Relaxed structures from a DFT study of interstitial H near the interface of amorphous HfO2 on monolayer WSe2

They can include metastable forms and reference structures, such as a clean host or a free molecule. Learned potentials proposed many of the starting structures, and made any amorphous part.

A periodic cell (H9Hf50O104Se32W16, net moment 1 μB), relaxed in r2SCAN+rVV10:
211
Lattice="13.1978 0 0 0 11.4296 0 0 0 20.1295" pbc="T T T"
Se 8.661 6.418 1.548
Se 2.043 0.672 1.634
Se 5.337 0.698 1.632
Se 8.675 0.681 1.56
Se 11.975 0.676 1.604
Se 0.407 3.533 1.599
Se 3.676 3.502 1.621
Se 6.996 3.529 1.553
Se 10.341 3.53 1.569
Se 2.047 6.409 1.607
Se 5.308 6.395 1.585
Se 11.977 6.389 1.585
Se 0.407 9.258 1.609
Se 3.67 9.293 1.629
Se 7.028 9.279 1.577
Se 10.331 9.265 1.586
W 8.672 2.59 3.219
W 7.012 5.441 3.203
W 10.304 5.45 3.223
W 5.355 8.338 3.225
W 8.67 8.313 3.235
W 7.034 11.172 3.248
W 2.029 2.576 3.296
W 5.361 2.621 3.274
W 11.957 2.576 3.27
W 0.41 5.449 3.266
W 3.668 5.415 3.26
W 2.041 8.306 3.289
W 11.959 8.283 3.262
W 0.412 11.155 3.303
W 3.692 11.159 3.31
W 10.305 11.172 3.258
Se 5.35 6.403 4.84
Se 5.394 0.707 4.939
Se 8.668 0.707 4.92
Se 3.691 3.536 4.95
Se 0.383 3.552 4.947
Se 7.046 3.566 4.89
Se 10.293 3.556 4.905
Se 2.038 6.394 4.938
Se 8.65 6.394 4.876
Se 11.937 6.383 4.931
Se 7.015 9.259 4.907
Se 10.305 9.255 4.923
Se 2.045 0.678 4.985
Se 11.943 0.684 4.952
Se 0.391 9.239 4.961
Se 3.72 9.24 4.953
H 5.813 6.516 7.026
O 5.423 3.465 7.273
H 8.363 6.943 7.416
H 2.707 5.544 7.47
H 0.284 0.343 7.575
O 0.878 2.079 7.711
O 3.488 6.068 7.7
O 0.036 10.841 7.711
O 10.956 2.488 7.792
O 6.162 6.19 7.866
Hf 5.974 1.736 8.035
O 8.28 7.701 8.008
O 2.699 9.477 8.147
O 3.972 0.999 8.165
O 7.995 1.313 8.372
O 13.046 5.039 8.416
O 1.016 7.644 8.545
Hf 12.642 3.165 8.62
Hf 4.955 4.694 8.829
O 10.574 6.367 8.937
O 11.862 8.6 8.851
Hf 2.356 1.934 8.996
O 3.039 3.855 9.018
Hf 3.036 7.619 9.023
O 5.028 8.77 9.038
O 5.986 11.246 8.968
Hf 0.61 9.619 9.099
Hf 4.026 10.577 9.227
Hf 9.878 1.982 9.318
Hf 9.902 8.24 9.301
Hf 12.614 6.698 9.447
Hf 6.615 7.483 9.463
O 8.758 3.702 9.573
O 5.823 2.787 9.671
O 9.844 11.171 9.685
O 2.066 0.043 9.802
O 8.04 9.182 9.845
Hf 7.775 11.216 9.863
O 4.59 6.615 9.968
O 0.814 2.886 10.209
O 6.619 5.363 10.209
O 11.712 1.324 10.258
O 11.287 3.65 10.311
Hf 9.854 5.178 10.547
O 2.067 6.236 10.555
O 2.26 9.071 10.587
H 4.495 4.44 10.697
O 8.827 7.036 10.763
O 13.022 10.531 10.919
Hf 7.245 3.364 10.991
Hf 2.409 4.242 11.035
O 8.368 1.432 11.053
O 3.224 2.208 11.078
O 13.179 7.914 11.088
O 10.49 8.975 11.19
O 11.525 6.087 11.3
O 4.286 10.784 11.307
Hf 11.124 11.088 11.321
O 6.365 7.843 11.569
O 7.053 10.492 11.686
Hf 12.601 2.641 11.784
Hf 5.166 5.977 11.832
Hf 1.671 10.976 11.805
Hf 1.785 7.673 12.05
O 8.811 4.338 12.094
Hf 8.419 8.72 12.051
O 6.289 1.908 12.285
O 0.83 4.249 12.336
Hf 4.395 1.282 12.375
O 3.821 7.838 12.457
O 0.754 1.25 12.631
O 6.255 4.404 12.573
O 3.56 4.906 12.557
Hf 11.714 7.639 12.588
Hf 5.261 9.359 12.588
O 11.251 1.221 12.74
O 9.372 10.663 12.858
Hf 7.634 0.521 13.098
O 1.371 9.466 13.138
O 2.939 0.182 13.305
O 11.763 3.702 13.334
O 0.47 7.035 13.508
O 9.752 8.06 13.491
O 11.926 9.503 13.622
O 5.587 11.303 13.603
O 7.133 8.928 13.701
O 8.553 2.247 13.79
O 3.695 2.506 13.932
Hf 7.837 4.22 13.917
Hf 0.021 5.043 14.109
O 7.986 6.226 14.067
O 11.442 6.203 14.099
O 5.215 6.319 14.072
Hf 10.524 2.382 14.241
Hf 1.89 1.556 14.424
Hf 4.283 4.391 14.451
O 4.787 9.005 14.633
Hf 10.257 10.008 14.733
O 0.694 3.136 14.82
O 2.673 5.58 14.779
Hf 0.371 9.44 14.995
O 6.256 3.902 15.114
O 9.602 4.26 15.131
Hf 9.756 6.497 15.125
Hf 6.62 7.515 15.058
O 7.692 11.346 15.095
O 10.196 0.637 15.307
Hf 3.487 7.295 15.3
O 1.251 11.251 15.409
Hf 5.639 10.732 15.533
O 2.01 8.577 15.808
O 10.165 8.35 15.925
O 11.951 10.32 15.975
O 11.511 2.588 16.085
O 13.116 5.191 16.149
O 7.947 6.829 16.417
O 5.195 7.105 16.434
O 2.302 2.084 16.46
O 6.073 1.142 16.629
O 4.243 3.977 16.558
O 6.682 9.344 16.583
O 4.022 11.06 16.802
Hf 8.332 0.766 16.909
O 8.146 2.851 16.888
Hf 0.246 3.224 16.878
O 12.84 8.012 16.901
Hf 11.409 0.562 17.126
Hf 6.212 3.392 17.089
O 10.214 5.842 17.08
Hf 10.104 3.721 17.241
O 2.955 6.632 17.156
O 9.635 10.593 17.201
Hf 1.962 0.153 17.382
O 0.1 1.186 17.576
Hf 10.838 8.885 17.781
Hf 12.362 6.115 17.924
Hf 1.655 8.021 17.873
O 9.991 1.682 17.989
Hf 3.22 3.114 18.081
O 6.46 5.136 18.079
O 11.902 4.083 18.172
Hf 8.182 6.43 18.292
Hf 4.745 6.496 18.259
O 1.391 9.977 18.336
Hf 5.097 0.497 18.395
O 1.426 3.779 18.356
O 7.327 0.057 18.521
Hf 7.11 9.433 18.514
O 8.878 8.362 18.596
O 5.238 2.563 18.682
O 11.794 10.521 18.682
O 3.12 1.122 18.779
H 12.753 10.396 18.841
O 9.025 4.577 18.927
O 0.787 6.62 18.93
O 6.476 7.506 18.922
O 11.245 7.385 18.971
O 3.604 8.097 19.004
O 3.634 4.968 19.168
H 2.709 5.285 19.215
H 4.118 8.929 19.191
O 5.295 10.105 19.191
H 8.457 3.979 19.43

A periodic cell (H9Hf50O104Se32W16, net moment 1 μB), relaxed in r2SCAN+rVV10:
211
Lattice="13.1978 0 0 0 11.4296 0 0 0 20.1295" pbc="T T T"
Se 5.314 0.698 1.514
Se 6.956 3.506 1.534
Se 10.314 3.507 1.54
Se 5.271 6.383 1.546
Se 8.633 6.406 1.508
Se 2.018 0.634 1.639
Se 8.639 0.653 1.555
Se 11.948 0.67 1.579
Se 0.38 3.509 1.577
Se 3.642 3.476 1.611
Se 2.013 6.379 1.594
Se 11.945 6.371 1.56
Se 0.372 9.233 1.586
Se 3.621 9.298 1.626
Se 6.989 9.278 1.563
Se 10.306 9.251 1.558
W 5.325 2.526 3.246
W 8.647 2.575 3.188
W 11.925 2.567 3.247
W 0.362 5.415 3.244
W 3.657 5.413 3.234
W 6.979 5.448 3.164
W 10.275 5.425 3.191
W 5.307 8.309 3.197
W 8.651 8.298 3.2
W 11.922 8.271 3.238
W 10.301 11.143 3.234
W 6.93 11.204 3.228
W 1.997 2.551 3.277
W 1.999 8.279 3.266
W 0.345 11.118 3.281
W 3.756 11.197 3.282
Se 7.016 3.543 4.834
Se 5.333 6.393 4.822
Se 8.619 6.382 4.84
Se 2.029 0.638 4.939
Se 8.63 0.686 4.881
Se 11.909 0.676 4.936
Se 0.349 3.53 4.928
Se 3.66 3.511 4.906
Se 10.257 3.539 4.874
Se 2.005 6.363 4.903
Se 11.895 6.364 4.901
Se 0.354 9.21 4.936
Se 3.688 9.241 4.917
Se 10.27 9.236 4.901
Se 6.978 9.25 4.859
Se 5.405 0.722 5.027
H 2.938 5.894 7.004
H 5.872 6.718 7.012
O 5.489 3.478 7.268
H 8.501 7.1 7.285
H 0.352 0.389 7.461
O 0.922 2.113 7.699
O 3.552 6.157 7.708
O 0.155 10.904 7.721
O 10.972 2.58 7.797
O 6.16 6.366 7.871
Hf 5.986 1.718 7.994
O 8.422 7.759 7.99
O 4.042 0.984 8.233
O 2.818 9.448 8.228
O 7.972 1.39 8.455
O 1.054 7.711 8.536
Hf 12.685 3.168 8.621
O 13.139 5.042 8.571
Hf 5.016 4.762 8.679
O 11.955 8.681 8.914
Hf 2.381 1.918 8.957
O 10.706 6.419 9.032
O 6.037 11.179 8.959
O 3.187 3.807 9.093
Hf 3.002 7.566 9.115
Hf 0.661 9.683 9.098
Hf 9.925 2.049 9.313
Hf 10.027 8.284 9.302
Hf 4.09 10.531 9.311
O 5.012 8.554 9.357
Hf 6.852 7.514 9.466
O 8.78 3.773 9.593
Hf 12.749 6.729 9.568
O 5.786 2.912 9.708
O 9.877 11.249 9.677
O 2.157 0.072 9.861
O 8.129 9.224 9.857
Hf 7.812 11.252 9.887
O 11.816 1.367 10.161
O 0.95 2.899 10.217
O 6.488 5.515 10.152
O 4.055 6.036 10.203
O 11.32 3.659 10.326
H 4.403 2.512 10.504
Hf 9.938 5.206 10.601
O 1.641 6.312 10.576
O 2.241 9.093 10.644
O 8.815 7.048 10.72
Hf 2.359 4.471 10.921
O 13.056 10.591 10.918
O 3.592 2.161 10.977
Hf 7.321 3.32 11.002
O 8.404 1.471 11.08
O 13.131 8.039 11.211
O 10.508 9.009 11.218
Hf 11.17 11.152 11.279
O 11.583 6.084 11.402
O 4.335 10.751 11.386
O 6.415 7.839 11.584
O 7.092 10.51 11.706
Hf 12.678 2.668 11.767
Hf 1.679 10.947 11.847
Hf 5.24 6.061 11.875
O 8.862 4.34 12.109
Hf 8.476 8.762 12.072
Hf 1.734 7.756 12.157
O 6.327 1.898 12.337
O 0.895 4.269 12.327
O 3.748 4.684 12.348
O 3.841 7.803 12.434
O 6.345 4.439 12.488
Hf 4.477 1.182 12.563
O 0.816 1.27 12.601
O 11.28 1.289 12.628
Hf 5.311 9.336 12.608
Hf 11.713 7.662 12.677
O 9.4 10.668 12.884
Hf 7.699 0.505 13.169
O 1.374 9.472 13.193
O 11.806 3.721 13.303
O 2.934 0.145 13.355
O 9.756 8.057 13.523
O 0.455 7.077 13.6
O 7.186 8.931 13.718
O 5.637 11.266 13.662
O 8.617 2.236 13.803
O 11.954 9.481 13.751
Hf 7.859 4.202 13.927
O 3.68 2.459 13.966
O 5.238 6.288 14.048
Hf 0.052 5.044 14.112
O 7.988 6.201 14.111
Hf 10.59 2.399 14.224
O 11.45 6.191 14.158
Hf 4.263 4.357 14.402
Hf 1.853 1.516 14.476
O 2.666 5.596 14.563
O 4.836 8.977 14.626
O 0.664 3.096 14.803
Hf 10.262 9.981 14.806
O 6.225 3.836 15.036
O 10.499 0.579 15.13
O 9.616 4.25 15.136
Hf 6.648 7.519 15.089
Hf 0.353 9.327 15.146
O 7.717 11.402 15.147
Hf 9.761 6.471 15.178
Hf 3.513 7.28 15.261
O 1.176 11.242 15.447
Hf 5.624 10.71 15.62
O 2.182 8.661 15.782
O 10.188 8.301 15.993
O 11.488 2.606 16.099
O 13.157 5.147 16.122
O 11.942 10.168 16.186
O 5.205 7.092 16.411
O 2.276 2.076 16.462
O 4.205 3.988 16.501
O 7.951 6.856 16.456
O 6.668 9.352 16.646
O 6.048 1.122 16.682
O 13.099 7.865 16.68
O 3.997 11.069 16.817
O 8.103 2.864 16.868
Hf 0.224 3.211 16.894
Hf 8.244 0.78 17.024
Hf 6.17 3.386 17.049
O 9.569 10.641 17.008
Hf 11.405 0.571 17.073
O 10.183 5.823 17.113
O 2.957 6.547 17.06
Hf 10.085 3.724 17.262
Hf 1.921 0.13 17.409
O 0.067 1.178 17.594
Hf 12.404 6.148 17.844
Hf 1.714 7.98 17.832
O 9.946 1.658 17.944
Hf 10.657 8.973 17.861
O 6.449 5.126 18.021
Hf 3.189 3.12 18.073
O 11.899 4.112 18.141
Hf 4.725 6.443 18.23
Hf 8.142 6.409 18.339
O 1.373 9.923 18.279
O 1.398 3.769 18.358
Hf 5.041 0.517 18.472
O 7.283 0.036 18.607
O 5.198 2.598 18.643
O 8.821 8.395 18.637
Hf 6.995 9.41 18.638
O 3.081 1.136 18.783
O 11.54 10.642 18.766
O 8.985 4.557 18.927
O 0.804 6.598 18.873
O 6.436 7.461 18.923
O 11.341 7.482 18.856
O 3.612 8.042 18.937
O 3.609 4.952 19.14
H 12.429 10.543 19.142
H 4.092 8.882 19.18
O 5.181 10.078 19.16
H 2.695 5.276 19.276
H 8.48 3.978 19.516

A periodic cell (H9Hf50O104Se32W16, net moment 1 μB), relaxed in r2SCAN+rVV10:
211
Lattice="13.1978 0 0 0 11.4296 0 0 0 20.1295" pbc="T T T"
Se 8.633 0.626 1.548
Se 6.957 3.473 1.53
Se 8.622 6.366 1.534
Se 1.992 0.621 1.611
Se 5.295 0.644 1.599
Se 11.927 0.626 1.595
Se 3.63 3.445 1.596
Se 0.359 3.476 1.582
Se 10.297 3.474 1.559
Se 5.267 6.34 1.557
Se 11.931 6.333 1.569
Se 1.999 6.351 1.585
Se 0.358 9.204 1.589
Se 3.625 9.233 1.597
Se 6.988 9.226 1.558
Se 10.288 9.214 1.574
W 8.625 2.534 3.206
W 5.32 2.562 3.247
W 0.363 5.39 3.248
W 3.626 5.36 3.232
W 6.967 5.385 3.18
W 10.263 5.394 3.211
W 11.915 8.229 3.246
W 5.311 8.28 3.198
W 8.625 8.26 3.22
W 6.982 11.12 3.229
W 10.26 11.119 3.248
W 1.985 2.523 3.277
W 11.914 2.524 3.26
W 1.997 8.253 3.264
W 0.366 11.1 3.285
W 3.65 11.104 3.275
Se 5.305 6.343 4.812
Se 11.9 0.629 4.941
Se 5.336 0.65 4.912
Se 8.614 0.651 4.908
Se 0.342 3.497 4.935
Se 3.653 3.479 4.926
Se 6.995 3.511 4.87
Se 10.246 3.499 4.894
Se 1.996 6.339 4.91
Se 8.601 6.338 4.858
Se 11.895 6.329 4.917
Se 0.35 9.184 4.942
Se 3.677 9.187 4.924
Se 6.965 9.206 4.886
Se 10.261 9.199 4.909
Se 2.008 0.622 4.959
H 5.686 6.85 7.021
O 5.5 3.4 7.314
H 8.515 7.014 7.35
H 2.666 5.629 7.417
H 0.358 0.38 7.556
O 3.452 6.134 7.671
O 0.131 10.868 7.671
O 0.919 2.09 7.759
O 10.968 2.515 7.833
O 6.069 6.438 7.804
O 8.425 7.739 7.982
O 2.829 9.402 8.184
O 4.043 0.981 8.353
Hf 5.944 1.754 8.356
O 7.968 1.419 8.501
O 13.1 5.065 8.459
O 1.022 7.711 8.535
Hf 12.675 3.189 8.634
O 6.094 10.91 8.569
Hf 4.993 4.794 8.662
O 11.928 8.665 8.918
O 3.143 3.822 9.047
O 10.686 6.399 9.03
Hf 2.374 1.916 9.086
Hf 0.633 9.684 9.115
Hf 2.957 7.541 9.153
Hf 4.143 10.474 9.218
Hf 10.008 8.266 9.335
Hf 9.913 2.022 9.378
Hf 6.812 7.569 9.439
O 4.944 8.481 9.375
O 8.773 3.766 9.621
Hf 12.738 6.706 9.567
O 9.81 11.26 9.748
O 5.762 3.223 9.793
Hf 7.699 11.243 9.842
O 2.08 11.416 9.791
O 8.12 9.211 9.866
O 6.465 5.693 10.103
H 6.163 1.052 10.235
O 0.854 2.95 10.227
O 3.995 5.959 10.23
O 11.759 1.361 10.271
O 11.324 3.673 10.335
Hf 9.923 5.202 10.612
O 1.607 6.273 10.589
O 2.223 9.056 10.622
O 8.839 7.05 10.766
O 13.032 10.598 10.926
Hf 7.337 3.26 11.046
Hf 2.428 4.392 10.966
O 3.212 2.178 11.095
O 8.444 1.465 11.18
O 13.112 8.046 11.206
O 10.5 9.01 11.232
O 4.334 10.759 11.289
Hf 11.129 11.138 11.345
O 11.583 6.086 11.404
O 6.398 7.897 11.578
O 7.089 10.509 11.701
Hf 12.661 2.68 11.809
Hf 5.248 6.095 11.85
Hf 1.686 11.011 11.803
O 8.912 4.292 12.134
Hf 1.711 7.754 12.136
Hf 8.454 8.773 12.069
Hf 4.444 1.293 12.348
O 0.919 4.277 12.37
O 3.804 4.678 12.393
O 3.817 7.811 12.423
O 6.329 2.018 12.48
O 6.422 4.538 12.452
O 0.781 1.271 12.649
Hf 5.277 9.382 12.582
O 11.285 1.263 12.749
Hf 11.694 7.672 12.665
O 9.403 10.68 12.901
Hf 7.674 0.546 13.127
O 1.378 9.521 13.165
O 2.987 0.189 13.28
O 11.83 3.727 13.364
O 9.746 8.066 13.526
O 0.451 7.136 13.634
O 5.619 11.3 13.596
O 7.151 8.946 13.717
O 11.922 9.533 13.687
O 8.603 2.244 13.876
Hf 7.868 4.213 13.915
O 3.728 2.469 13.959
O 5.234 6.314 14.041
Hf 0.085 5.065 14.132
O 8.009 6.216 14.092
O 11.466 6.204 14.161
Hf 10.574 2.409 14.264
Hf 1.921 1.54 14.429
Hf 4.279 4.362 14.407
O 2.669 5.603 14.586
O 4.788 9.003 14.611
O 0.745 3.144 14.84
Hf 10.245 10.032 14.793
O 6.241 3.89 15.049
Hf 0.359 9.407 15.044
Hf 6.649 7.516 15.053
O 7.739 11.325 15.111
O 9.635 4.274 15.157
Hf 9.774 6.493 15.157
O 10.258 0.653 15.321
Hf 3.505 7.292 15.252
O 1.261 11.245 15.419
Hf 5.661 10.723 15.522
O 2.068 8.594 15.793
O 10.19 8.345 15.956
O 11.543 2.6 16.114
O 11.962 10.303 16.053
O 13.175 5.191 16.168
O 7.96 6.847 16.428
O 5.205 7.098 16.394
O 2.324 2.072 16.471
O 4.236 3.993 16.53
O 6.095 1.139 16.607
O 6.688 9.327 16.573
O 4.047 11.058 16.789
Hf 8.342 0.779 16.915
O 8.152 2.865 16.88
Hf 0.275 3.221 16.891
O 12.901 8.005 16.862
Hf 6.21 3.381 17.037
Hf 11.431 0.576 17.148
O 10.211 5.849 17.124
O 2.963 6.581 17.081
O 9.638 10.598 17.183
Hf 10.12 3.728 17.261
Hf 1.975 0.139 17.384
O 0.122 1.182 17.597
Hf 1.699 8.003 17.839
Hf 10.847 8.905 17.798
Hf 12.394 6.125 17.918
O 9.994 1.689 18
O 6.474 5.12 18.034
Hf 3.239 3.101 18.075
O 11.924 4.102 18.18
Hf 4.762 6.459 18.208
Hf 8.195 6.419 18.296
O 1.419 9.952 18.325
Hf 5.112 0.486 18.382
O 1.446 3.752 18.384
O 7.332 0.043 18.509
Hf 7.114 9.414 18.505
O 5.257 2.561 18.644
O 8.894 8.356 18.611
O 11.775 10.547 18.727
O 3.146 1.108 18.781
O 9.021 4.56 18.94
O 0.828 6.608 18.905
O 6.478 7.485 18.9
O 3.635 8.069 18.938
H 12.727 10.421 18.906
O 11.309 7.419 18.972
O 3.649 4.96 19.15
H 4.148 8.901 19.14
H 2.723 5.274 19.208
O 5.3 10.085 19.17
H 8.438 3.956 19.419

A periodic cell (H9Hf50O104Se32W16, charge +1), relaxed in r2SCAN+rVV10:
211
Lattice="13.1978 0 0 0 11.4296 0 0 0 20.1295" pbc="T T T"
Se 7.009 3.541 1.54
Se 10.36 3.541 1.549
Se 8.682 6.434 1.526
Se 2.058 0.684 1.64
Se 5.35 0.715 1.623
Se 8.695 0.692 1.553
Se 11.994 0.696 1.595
Se 0.427 3.543 1.589
Se 3.688 3.516 1.618
Se 2.053 6.422 1.602
Se 5.318 6.413 1.56
Se 11.994 6.408 1.57
Se 0.424 9.274 1.599
Se 3.68 9.319 1.623
Se 7.039 9.301 1.565
Se 10.349 9.282 1.569
W 8.691 2.607 3.2
W 3.691 5.445 3.242
W 7.025 5.465 3.177
W 10.33 5.456 3.202
W 5.362 8.345 3.21
W 8.686 8.332 3.213
W 11.972 8.306 3.249
W 7.049 11.196 3.241
W 10.332 11.18 3.246
W 2.05 2.588 3.294
W 5.377 2.628 3.264
W 11.972 2.601 3.257
W 0.405 5.452 3.254
W 2.065 8.325 3.278
W 0.414 11.164 3.295
W 3.715 11.185 3.312
Se 5.373 6.42 4.825
Se 8.668 6.409 4.845
Se 8.692 0.724 4.902
Se 11.955 0.705 4.938
Se 0.394 3.566 4.939
Se 3.704 3.561 4.93
Se 7.073 3.589 4.856
Se 10.308 3.572 4.888
Se 2.043 6.404 4.908
Se 11.945 6.401 4.914
Se 0.406 9.249 4.947
Se 3.738 9.254 4.942
Se 7.03 9.271 4.882
Se 10.318 9.267 4.91
Se 2.055 0.688 4.975
Se 5.425 0.735 4.956
H 5.779 6.783 7.031
H 2.794 5.765 7.163
O 5.564 3.453 7.32
H 8.479 7.041 7.297
H 0.343 0.383 7.512
O 0.928 2.096 7.731
O 3.52 6.139 7.684
O 0.118 10.887 7.712
O 10.977 2.517 7.817
Hf 5.958 1.638 7.934
O 6.092 6.39 7.861
O 8.395 7.721 7.981
O 4.017 0.961 8.208
O 2.799 9.415 8.206
O 7.916 1.38 8.446
O 13.116 5.033 8.535
O 1.031 7.69 8.537
Hf 12.686 3.159 8.628
Hf 4.955 4.785 8.656
O 11.931 8.659 8.905
O 6.013 11.138 8.925
Hf 2.388 1.899 9.016
O 10.684 6.398 9.02
O 3.158 3.818 9.07
Hf 2.972 7.555 9.135
Hf 0.633 9.672 9.101
Hf 9.929 2.024 9.347
Hf 10.004 8.265 9.29
Hf 4.063 10.495 9.296
O 4.986 8.54 9.354
Hf 6.831 7.489 9.468
O 8.754 3.751 9.581
Hf 12.731 6.708 9.562
O 9.853 11.232 9.696
O 2.111 0.017 9.821
O 5.656 2.798 9.757
O 8.1 9.202 9.833
Hf 7.791 11.232 9.876
O 6.456 5.431 10.113
O 11.767 1.342 10.243
O 0.902 2.89 10.233
O 4.05 6.034 10.203
H 4.799 2.519 10.268
O 11.293 3.638 10.321
Hf 9.924 5.192 10.584
O 1.63 6.272 10.586
O 2.226 9.058 10.63
O 8.771 7.019 10.698
O 13.042 10.575 10.925
O 3.487 2.136 10.977
Hf 7.326 3.332 11.011
Hf 2.351 4.411 10.953
O 8.378 1.462 11.067
O 13.108 8.019 11.203
O 10.474 8.979 11.202
Hf 11.15 11.11 11.327
O 11.555 6.069 11.396
O 4.277 10.74 11.365
O 6.384 7.814 11.564
O 7.058 10.495 11.677
Hf 12.651 2.642 11.803
Hf 1.686 10.958 11.837
Hf 5.212 6.047 11.884
O 8.841 4.313 12.096
Hf 8.441 8.736 12.059
Hf 1.703 7.737 12.151
O 6.291 1.901 12.293
O 0.876 4.255 12.349
O 3.732 4.679 12.371
O 3.81 7.79 12.426
Hf 4.408 1.24 12.488
O 6.338 4.439 12.481
O 0.79 1.257 12.621
Hf 5.267 9.337 12.592
O 11.269 1.238 12.717
Hf 11.681 7.653 12.669
O 9.366 10.661 12.865
Hf 7.646 0.504 13.131
O 1.349 9.478 13.18
O 11.788 3.703 13.328
O 2.925 0.148 13.358
O 9.719 8.027 13.49
O 0.425 7.091 13.613
O 5.607 11.272 13.622
O 7.134 8.913 13.691
O 11.892 9.509 13.691
O 8.562 2.232 13.785
Hf 7.831 4.199 13.932
O 3.657 2.47 13.97
O 5.203 6.283 14.047
Hf 0.035 5.043 14.131
O 7.963 6.197 14.088
Hf 10.538 2.398 14.245
O 11.431 6.182 14.15
Hf 4.234 4.355 14.431
Hf 1.85 1.516 14.475
O 2.635 5.597 14.587
O 4.78 8.978 14.614
O 0.674 3.115 14.826
Hf 10.203 10.029 14.797
O 6.205 3.851 15.043
O 9.597 4.245 15.121
Hf 6.622 7.51 15.077
Hf 0.308 9.374 15.091
O 7.714 11.322 15.103
Hf 9.737 6.475 15.152
O 10.254 0.642 15.269
Hf 3.473 7.282 15.274
O 1.186 11.23 15.448
Hf 5.618 10.705 15.566
O 2.057 8.598 15.796
O 10.152 8.329 15.934
O 11.494 2.597 16.098
O 11.907 10.277 16.064
O 13.143 5.178 16.15
O 7.937 6.831 16.43
O 5.18 7.083 16.403
O 2.275 2.07 16.474
O 4.201 3.979 16.518
O 6.059 1.115 16.618
O 6.663 9.325 16.592
O 8.113 2.858 16.846
O 12.897 7.996 16.816
O 3.999 11.053 16.802
Hf 8.289 0.771 16.934
Hf 0.229 3.215 16.9
Hf 11.39 0.574 17.133
Hf 6.18 3.389 17.055
O 10.189 5.823 17.087
O 2.939 6.573 17.091
O 9.59 10.595 17.123
Hf 10.081 3.717 17.258
Hf 1.928 0.136 17.413
O 0.072 1.183 17.602
Hf 10.789 8.908 17.79
Hf 12.368 6.118 17.902
Hf 1.678 8.002 17.853
O 9.945 1.675 17.979
O 6.44 5.129 18.029
Hf 3.2 3.11 18.084
O 11.89 4.091 18.164
Hf 4.732 6.47 18.236
Hf 8.164 6.423 18.315
O 1.373 9.945 18.324
Hf 5.071 0.493 18.409
O 1.409 3.769 18.367
O 7.302 0.05 18.532
O 5.223 2.569 18.64
O 8.863 8.367 18.589
Hf 7.077 9.423 18.551
O 11.686 10.56 18.721
O 3.107 1.121 18.783
O 8.991 4.561 18.922
O 0.79 6.609 18.891
O 11.265 7.406 18.923
O 6.457 7.487 18.904
O 3.601 8.079 18.938
H 12.618 10.448 18.983
O 3.626 4.959 19.144
H 2.705 5.278 19.247
H 4.103 8.913 19.161
O 5.255 10.087 19.16
H 8.462 3.977 19.482
